{"formula": "Mo(110) surface with a 1/2 ML (2×1) oxygen overlayer in threefold sites", "case": "F atom (bonded to W; one of 4 alike) of intact adsorbed WF6, coverage 0.89 per nm²", "xc": "r2SCAN ΔSCF on r2SCAN+rVV10 geometries", "remark": "not checked against measurements", "chemical shift of the fluorine 1s binding energy relative to fluorine bonded to tungsten in WF6 vapour, corrected by adding the work function of the adsorbate-free surface [eV]": -3.98, "initial-state term of ΔEB(F 1s) relative to F attached to W in WF6 gas, after adding the work function Φ of the adsorbate-free surface [eV]": -1.26, "final-state effect on the F 1s core-electron binding energy shift from F bonded to W in gaseous WF6, with energy scales aligned by adding the adsorbate-free surface's work function [eV]": -2.72}